First-principles data

Compound  Symmetry  System  Theory  Remark  Result
fluorinated monoclinic ZrO2(-111), with 18.0 F per nm²  -  etch step *ZrF5 + HCl(g) → *ZrF5-Cl + H (on 1 O) (HCl splitting its H-Cl bond), A_cell = 1.33 nm²  r²SCAN+rVV10  the surface is metastable, as it has a lower form  ZPE correction to Ea (adsorbed state → TS) 0.05 eV; ΔZPE (separated reactants → TS) 0.10 eV; ΔZPE_ads (before reaction) 0.05 eV
zinc-blende gallium(III) arsenide  F-43m, cubic  Re substitutional on Ga (Re_Ga), total spin moment of 1 μB in the +1 charge state and 0 μB in the 0 charge state  DD-r²SCAN + one-dimensional multiphonon theory with HSE06 coupling  from an extrapolated curve; other routes probably dominate; such values missed their lab check badly, and real capture can be far faster  σp (direct multiphonon, 300 K, q = 0) 1.4e-19 cm²
trigonal Pt2Al3  P-3m1, trigonal  antisite Pt on the Al sublattice (Pt_Al), 2d Wyckoff site of Al  RPBE + dilute-defect thermodynamics  not checked against measurements  low-T effective defect formation energy, E_f^eff, for the on-stoichiometry crystal 2.41 eV
the reaction NH3* → NH2* + H* on Si-terminated CoSi2(111)  -  -  optB88-vdW//rev-vdW-DF2  the same calculation in rev-vdW-DF2 missed its lab check; a stray imaginary mode, so a lower structure may lie near  reaction barrier measured from the adsorbed reactant 0.97 eV; TS energy vs. gas-phase reactant 0.13 eV
bare rutile TiO2(110)  -  Cl atom (in Cl3Hf; bonded to Hf) of the adsorbed product of the step HfCl4 → HfCl3* + Cl*, coverage 0.87 per nm²  r²SCAN ΔSCF on r²SCAN+rVV10 geometries  its lab check passed, but had no case like this; the product may have lower forms  binding energy Eb of the chlorine 2p3/2 level with respect to the vacuum level of the surface without adsorbates (calibrated to one measured line) 204.31 eV
CO on Al-terminated gamma-TiAl(110)  -  -  r²SCAN+rVV10//rev-vdW-DF2  the same calculation in rev-vdW-DF2 missed its lab check on binding energies; the slab's lower magnetic state isn't used  adsorption free energy in the harmonic approximation at 200 °C and 10 Pa -0.49 eV; adsorption free energy in the harmonic approximation at 300 °C and 10 Pa -0.25 eV; adsorption free energy in the harmonic approximation at 400 °C and 10 Pa 0.00 eV
6-atom Co nucleus on a Ti(0001) substrate  -  lowest-energy structure found, unreacted with the surface  RPBE  the same calculation in r2SCAN+rVV10 missed its lab check; a larger cell may hold a lower, longer shape; the slab's magnetism may be an artefact; its magnetic state differs between methods  per-atom dissociation energy of the supported cluster into isolated adatoms 0.08 eV; energy to remove one atom from the cluster as an isolated adatom 0.08 eV; per-atom energy with the bulk metal as zero -0.05 eV; average energy per atom needed to remove all atoms of the cluster from the surface to vacuum as free atoms 4.40 eV; E_4 + E_2 − EN (adsorbed clusters, N the total number of atoms) 0.15 eV; E_3 + E_3 − EN (adsorbed clusters, N the total number of atoms) 0.18 eV
the first transition state in the aqueous cleavage of the Si-O bond of Si(OH)3-OZr(OH)3 (a cluster model of a silicate of Zr) by HF2⁻  -  3 further explicit waters, etchant at 1 mol/L, associative path; at this point: Si-F forms  B3LYP-D4/C-PCM  -  silicon–oxygen separation along the bond to the leaving group 1.637 Å; magnitude of the imaginary wavenumber 162 cm⁻¹; silicon–fluorine separation along the forming bond 2.092 Å; angle between the forming bond and the leaving-group bond 86 deg
Ta_6 cluster on the bare buckled-dimer Si(100) surface in its p(2×2) cell  -  energetically best arrangement flat on the substrate  r²SCAN+rVV10  an atom lies within the surface; the flat form isn't level  minimum Ta-Ta interatomic distance in the cluster 2.61 Å; minimum distance to surface Si atoms 2.49 Å; Bader charge transfer from the cluster to the support (positive when the cluster loses electrons) 3.38 e; Hirshfeld net spin population N↑ − N↓ of the cluster 0.8 Bohr magnetons; cluster–substrate binding energy excluding the relaxation of the detached cluster (positive = bound) 20.22 eV
non-crystalline Ga-Zn oxide of metal composition Ga:Zn = 1:1  -  metal with a share of the trapped electrons at an O vacancy (charge 0)  HSE06 on r²SCAN geometries  such values missed their lab check; a learned potential made the glass  largest absolute ⁷¹Ga NQCC (C_Q) across 10 sites where that atom is Ga 39.3 MHz; std. dev. (1σ) of abs(C_Q) for ⁷¹Ga over 10 sites where the atom is Ga 7.5 MHz
amorphous In-Zn oxide (In:Zn = 1:3)  -  O atom (bonded to 2 In and 2 Zn; 2.74 Å from the defect) at an O vacancy holding one H (charge -1; as H on metal; the missing O was bonded to 1 In and 3 Zn; nearest metals In at 1.4 Å, Zn at 1.8 Å, Zn at 2.1 Å, Zn at 2.7 Å and Zn at 3.3 Å)  LAK on r²SCAN geometries  such values missed their lab check; a learned potential made the glass; it may ionize in a larger cell; metals trap two of the electrons, and in HSE06 such forms are almost never as stable as charge +1; the sign means little, as η is near 1  ¹⁷O quadrupole coupling constant (C_Q) -1.90 MHz
Ir(111), with a quarter layer of O in fcc hollows (2×2)  -  Cl atom (bonded to Hf, and to Ir of the surface; one of 2 alike) of intact adsorbed HfCl4, coverage 0.98 per nm²  r²SCAN on r²SCAN+rVV10 geometries  -  Bader atomic charge q(Cl) in the electronic ground state -0.51 e; QTAIM charge of Cl in the presence of the core hole, including the hole's charge 0.01 e; Bader electron gain ΔN of the adsorbate in response to core ionization (overestimates the transferred charge) 0.53